Computed values

Task: estimate the DFT (PBEsol) result for the (101̄0) surface of PdNiSn₂ intermetallic (P3̄m1) (13.9 Å thick).
Answer: DOS within ~0.2 eV of EF 0.520 states/eV per atom

Task: estimate the hybrid DFT (HSE06) result for the (101̄1) surface of Nb₆Ni₇ intermetallic (R3̄m) (8.2 Å thick).
Answer: DOS within ~0.2 eV of EF 0.767 states/eV per atom